Ir2 Mo1 in Cmcm, No. 63 by HSE06 -> theoretical band gap 0.00 eV
In3 Sb1 Te6 in Pm, No. 6 by HSE06 -> theoretical band gap 0.00 eV
Li2Mg3CdSc2Te8 in C2 by HLE17 -> theoretical band gap 2.17 eV
Lu1 Si4 Y3 in Cm, No. 8 by PBEsol -> theoretical band gap 0.00 eV
Al2 As3 In1 in Pmn2$_1$, No. 31 by LDA -> theoretical band gap 0.68 eV
Sr2GaSbP in P21/m, (010) surface, 8.8 Å film by r2SCAN -> theoretical band gap 0.93 eV
O3 Ti1 Tl2 in Pnma, No. 62 by N12-SX (remark: doubtful: the cells may differ in a second way, such as a distortion that only some of them made, so their differences needn't come from the stated change) -> theoretical band gap 2.37 eV
Ca3 In4 Ni4(001) surface in I$\bar{4}$3m, No. 217, 3.8-Å-thick slab by r2SCAN -> theoretical band gap 0.00 eV
In1 Pd2 Sr1 in P6$_3$/mmc, No. 194 by LDA (VWN) -> theoretical band gap 0.00 eV
CuC$_4$N$_2$H$_4$Cl$_2$ in C2/m, No. 12, 2D sheet, 3-layer stack by HISS -> theoretical band gap 3.65 eV
Ge4 S2 Se3 Sn1 in R3m, No. 160 by r2SCAN-L -> theoretical band gap 0.25 eV
Ag1 Al2 Au2 Cu1 In2 Te8 in C2, No. 5 by SCAN+rVV10 (remark: doubtful: the gap is so narrow that the bands may be crossed or inverted) -> theoretical band gap 0.04 eV
Co1 Ti1(100) surface in Pnma, No. 62, 7.8-Å-thick slab by r2SCAN -> theoretical band gap 0.00 eV [lab value: bulk Co1 Ti1 (Pm-3m): band gap = 0 eV (a metal, no gap)]
Br6 Cu2 Te1 in R$\bar{3}$, No. 148, 2D sheet, 1L nanosheet by HSE06+D3 -> theoretical band gap 2.58 eV
Al4 As3 Ga1 Sb2 in I$\bar{4}$m2, No. 119 by HISS -> theoretical band gap 1.88 eV
Cu3 Ge2 Hg2 Na1 S8 in C2, No. 5 by B3LYP -> theoretical band gap 1.64 eV
Au2 Br4 K1 Rb5 in C2/m, No. 12 by DD-r2SCANH -> theoretical band gap 5.20 eV
ordered Ga$_{0.6}$Al$_{0.4}$P(100) surface in Imm2, No. 44, 7.7-Å-thick slab by HSEsol -> theoretical band gap 1.99 eV
Ge3 Rh5, (100)-cut slab, t ≈ 14 Å, outermost Rh atoms replaced with Pt by r2SCAN -> theoretical band gap 0.00 eV
Ge1 Hg1 Te4 Zn1 in C2, No. 5 by GW (G0W0@PBEsol) -> theoretical band gap 0.73 eV
Co1 Hf1 Zr2 in Cmc2$_1$, No. 36 by HSE12s -> theoretical band gap 0.00 eV
Ga2 In3 P1 Sb4(100) surface in Imm2, No. 44, 8.8-Å-thick slab by LDA -> theoretical band gap 0.51 eV
Ni1 Rh1(100) surface in I4$_1$/amd, No. 141, 5.4-Å-thick slab by HSE06 -> theoretical band gap 0.00 eV
Pd1 Y1 in P2$_1$/m, No. 11 by MS0 -> theoretical band gap 0.00 eV
MoCrC in P3m1, (11-20) surface, 7.3 Å film by HSE06 -> theoretical band gap 0.00 eV
Sr4Zn2SbP3 in Cm by HSE06 -> theoretical band gap 1.20 eV
ordered SnSe$_{0.75}$S$_{1.25}$, 2D sheet by PBEsol -> theoretical band gap 0.95 eV
O1 Si1 Ti3 in Cmcm, No. 63 by HSE06 -> theoretical band gap 0.00 eV
Ge3 Se1 Te2(11$\bar{2}$0) surface in P3m1, No. 156, 6.1-Å-thick slab by LDA -> theoretical band gap 0.69 eV
Ti2ZrMoSe3S5 in Cm by MS1 -> theoretical band gap 0.00 eV
beta-uranium sesquinitride(10$\bar{1}$1) surface, 8.3-Å-thick slab by r2SCAN -> theoretical band gap 0.00 eV
In6 Sn7(10$\bar{1}$1) surface in R$\bar{3}$m, No. 166, 10.9-Å-thick slab by TASK -> theoretical band gap 0.00 eV